Calculated properties

DFT-LDA predicts that InSc2AlO6 (R3) ((0001)-plane biaxial strain: +1.5%) has a m_e* of 0.48 m₀.